DFT results

crystal & space group & system & method & result & experiment \\
\hline
TiMo6S8 & P1 & - & r²SCAN & density 5.43 g/cm³; energy above competing phases 13 meV/atom; cohesive energy 5.05 eV/atom & - \\
pentlandite Co$_9$S$_8$ & - & - & r²SCAN & density 5.68 g/cm³; cohesive energy 4.32 eV/atom; states at Fermi level 0.298 per eV per atom & density = 5.34 g/cm³ (pentlandite, X-ray cell), cohesive energy = 4.23 eV per atom \\
LiMg$_5$Sn$_5$VN$_{12}$ & Pc & - & r²SCAN & density 4.84 g/cm³; energy above competing phases 17 meV/atom; cohesive energy 4.25 eV/atom & - \\
Y3S4 & Pm-3m & - & r²SCAN & density 3.98 g/cm³; energy above competing phases 94 meV/atom; cohesive energy 5.74 eV/atom; states at Fermi level 0.20 per eV per atom & - \\
AlB2-type BaGa$_2$ & P6/mmm & - & r²SCAN+rVV10 & density 5.40 g/cm³; energy above competing phases -44 meV/atom; cohesive energy 3.34 eV/atom; states at Fermi level 0.63 per eV per atom & - \\
tr3-CaSi$_2$ & - & - & optB86b-vdW & density 2.40 g/cm³; energy above competing phases -14 meV/atom; states at Fermi level 0.24 per eV per atom & CaSi2 (C12, R-3m): density = 2.5 g/cm³ \\
Pd$_2$PtGe$_6$ & P4/mbm & no spin & r²SCAN & density 8.85 g/cm³; cohesive energy 4.31 eV/atom; states at Fermi level 0.351 per eV per atom & - \\
YbOs$_3$PtSb$_{12}$ & R$\bar{3}$ & - & r²SCAN & density 9.67 g/cm³; energy above competing phases -5 meV/atom; cohesive energy 3.97 eV/atom & - \\